| crystal | symmetry | case | functional | remark | axial ⁹¹Zr hyperfine coupling b (A∥ = a + 2b) [MHz] |
|---|---|---|---|---|---|
| monoclinic zirconia | P21/c | Sc_Zr–C_O, charge 0, spin 1/2, on the O site with 3 Zr at a mean 2.09 Å, about C1 symmetry, nucleus: Zr with 6 O at 2.11 to 2.29 Å and 1 C at 2.22 Å, 2.22 Å from the atom with the most spin | r2SCAN on HSE06 geometries | this charge is never the stable one; the isotropic part lacks core polarization; in a test radical the isotropic part was over 25% off the all-electron value | -3.76 |
| ordered Hf0.5Zr0.5O2 | Pc | Va_O–La_Hf, polar orthorhombic phase, Hf and Zr in alternate (001) planes, charge 0, spin 1/2, on the O site with 2 Hf and 1 Zr at a mean 2.11 Å, about C1 symmetry, nucleus: Zr with 6 O at 2.04 to 2.23 Å, with the most spin | r2SCAN on HSE06 geometries | the isotropic part lacks core polarization; in a test radical the isotropic part was over 25% off the all-electron value | -14.0 |